Simulation summary

Formula; Space group; Method; Result
PtIr₄Nb₅; #123; DFT-r2SCAN; "states at Fermi level with spin-orbit coupling 0.77 per eV per atom; cohesive energy with spin-orbit coupling 6.86 eV/atom"
Ta₃C; #166; DFT-r2SCAN; "states at Fermi level with spin-orbit coupling 0.46 per eV per atom; cohesive energy with spin-orbit coupling 7.98 eV/atom"
SnAu₄Sc₅; #123; DFT-r2SCAN; states at Fermi level with spin-orbit coupling 0.68 per eV per atom
MgBa₂SbO₆; #166; DFT-r2SCAN; states at Fermi level with spin-orbit coupling 0.44 per eV per atom
Cu₂Bi₂YO₄Te₂; #139; r2SCAN+rVV10; states at Fermi level with spin-orbit coupling 0.17 per eV per atom
PtCoFe₆; #166; DFT-r2SCAN; "states at Fermi level with spin-orbit coupling 0.40 per eV per atom; cohesive energy with spin-orbit coupling 4.83 eV/atom"
Zn₂Pt₂YSr; #164; DFT-r2SCAN; states at Fermi level with spin-orbit coupling 0.62 per eV per atom
Cu₄PtY₅; #123; DFT-r2SCAN; "states at Fermi level with spin-orbit coupling 0.60 per eV per atom; cohesive energy with spin-orbit coupling 4.54 eV/atom"